Simulation summary

Task: estimate the hybrid DFT (HSE06) result for a (101) slab of V8Cr (#139) (thickness t = 11.1 Å).
Answer: WF 3.69 eV

Task: estimate the WC result for the (110) surface of Zr2AuAg (P4/mmm) (6.5 Å film).
Answer: WF 3.83 eV

Q: What does SG4 give for a (001) slab of ZrBi (#129) (thickness t = 12.6 Å)?
A: The WF is 4.35 eV.

Q: What does DFT (PBEsol) give for a (001) slab of LaNiAu2 (#63) (thickness t = 11.2 Å)?
A: The WF is 4.51 eV.